Calculated properties

crystal & symmetry & system & theory & remark & result & measured \\
\hline
KScNb₂O₆ & I4̄2m & - & MACE-MPA-0 (machine-learned potential) & without LO-TO splitting & highest-frequency Γ mode without LO–TO splitting 642 cm⁻¹ & - \\
MgCu2-type BaPd₂ & - & - & PET-OMat-S (machine-learned potential) & without LO-TO splitting & highest-frequency Γ mode without LO–TO splitting 165 cm⁻¹ & - \\
Ge₂SSe & - & 2D slab & LAK & - & harmonic average of the effective mass of holes over crystal directions 0.152 m0 & - \\
YbTiWO₆ & P4mm & - & PET-OMat-S (machine-learned potential) & without LO-TO splitting & highest-frequency Γ mode without LO–TO splitting 808 cm⁻¹ & - \\
Sc4C3 & R-3m & - & PET-MAD-S 1.6 (machine-learned potential) & - & VRH shear modulus G 55.79 GPa; VRH Young's modulus 143.9 GPa; single-crystal elastic constant C11 177.1 GPa; single-crystal elastic constant C12 87.49 GPa; single-crystal elastic constant C13 76.20 GPa; single-crystal elastic constant C33 194.1 GPa & - \\
Ti2TaNbRu4 & P4/mmm & -1% biaxial strain in the (001) plane & DFT (PBEsol) & - & volume per atom 14.8 Å³ per atom & - \\
MoSSe & P3m1 & - & PBE+D3(BJ) & - & formation energy from the elements -0.83 eV atom⁻¹ & - \\
RbScCuN₂ & P4̄m2 & +5.4% shear strain between [100] and [001] & DFT (PBE) & - & nearest-neighbor distance averaged over all atoms 2.292 angstrom; minimum first-shell coordination distance d_min of Sc 2.104 angstrom; distance from scandium to the furthest atom in its first coordination sphere 2.107 angstrom & - \\
Ba₂VRuO₆ & P4/mmm & +1.2% shear strain between [100] and [001] & DFT (PBE) & - & nearest-neighbor distance averaged over all atoms 2.130 angstrom; minimum first-shell coordination distance d_min of O 1.873 angstrom; distance from oxygen to the furthest atom in its first coordination sphere 2.064 angstrom & - \\
TiNi & P-6m2 & - & AM05 & - & theoretical energy gap 0.00 eV & TiNi (phase not stated): band gap = 0 eV (metallic, no gap) \\
Mn₅CuSb₂ & I4/mcm & - & DFT (PBE) & - & net spin moment 1.90 μB per atom & - \\
CdMnAsCl & R3m & -1% biaxial strain in the (10-10) plane & PET-OMat-S (machine-learned potential) & not the ground state & E(ε) − E(0) 0.622 meV atom⁻¹; half-trace of the in-plane stress tensor (compression negative) -0.344 GPa & - \\
Zn2STe & P3m1 & - & DFT (PBEsol) & - & lowest zone-centre optic mode frequency (negative when imaginary) 47.47 cm⁻¹ & - \\
TaSnS₄ & - & 2D slab, on the lattice of TaSnSe4 & DFT-LDA & - & density of states within about 0.2 eV of the Fermi energy 0.411 states/eV per atom & - \\
RuCoPdNi & Pmmm & +3% biaxial strain in the (001) plane, other dimensions held & DFT (PBE) & - & net spin moment 1.16 μB per atom & - \\
SiGe & Pmma & +3% biaxial strain in the (010) plane & DFT-LDA & - & E(ε) − E(0) 21.89 meV atom⁻¹; half-trace of the in-plane stress tensor (compression negative) 5.345 GPa & - \\